formula, symmetry, system, functional, remark, result
trigonal indium fluoride InF3, P321, -, LAK, doubtful: it includes the strain energy of another functional's geometry, total energy with respect to the R-3c structure 24.51 meV/atom
cubic copper oxide Cu2O, Pn-3m, uniaxially strained by -1.5% along [001], PBE+D3(BJ), -, E_strain 0.187 meV/atom; stress along the uniaxial loading direction (positive for tension) -0.278 GPa
rutile WO2, P42/mnm, -, AM05, -, density of states within about 0.2 eV of the Fermi energy 0.296 states/eV per atom
rhombohedral Ni-Ag-Cu-Al compound NiAgCu4Al2, R3m, uniaxially strained by +1.6% along [11-20], r²SCAN, -, density of states within about 0.2 eV of the Fermi energy 0.296 states/eV per atom; E_strain 0.767 meV/atom; stress along the uniaxial loading direction (positive for tension) 1.581 GPa
NaLaHf2O6, I-42m, -, PET-OMat-S (machine-learned potential), -, lowest zone-centre optic mode frequency (negative when imaginary) -121.3 cm^-1
GeSSe, P3m1, -, PBE+D3(BJ), -, atomic volume 20.8 Å3/atom
monoclinic cesium rubidium lithium chloride CsRbLi4Cl6, C2/m, "(001) biaxial strain, ε = +1%", HSE06@PBE, -, calculated energy gap 6.36 eV
AgCu2Al3, Fmm2, +0.8% biaxial strain in the (001) plane, r²SCAN, -, lattice parameter along the a axis 4.764 Å; lattice parameter b 8.969 Å; c 8.337 Å; crystal density 5.890 g/cm^3; mean NN distance 2.511 Å; minimum first-shell coordination distance d_min of Cu 2.382 Å